DFT results

r²SCAN shifted to the HSE06 gap predicts that Y9Al5S21 (R3) has a refractive index at 589 nm (across c) of 2.59 and a refractive index at 589 nm (along c) of 2.58. r²SCAN shifted to the HSE06 gap predicts that Ba₂TcO₄ (I4/mmm, No. 139) has a refractive index at 589 nm (across c) of 2.47 and a refractive index at 589 nm (along c) of 2.24.